{"formula": "hexagonal NiMnGe", "case": "uniaxially strained by +3% along [1-100]", "xc": "MACE-MPA-0 (machine-learned potential)", "energy relative to the unstrained cell [meV/atom]": 6.095, "uniaxial stress, positive in tension [GPa]": 4.829}
{"formula": "CaMn2PAs", "sg": "P3m1", "case": "at 4 GPa", "xc": "DFT (PBE)", "remark": "doubtful", "density of states within about 0.2 eV of the Fermi level [states/eV per atom]": 0.421}
{"formula": "GeSi2N4", "sg": "#160", "case": "under 16 GPa", "xc": "TPSS", "hole mass (harmonic mean over directions) [m_e]": 0.849}
{"formula": "zinc silicon nitride (ZnSiN2)", "sg": "#187", "xc": "SevenNet-l3i5 (machine-learned potential)", "remark": "doubtful: it includes the strain energy of another functional's geometry", "formation energy [eV/atom]": 0.39}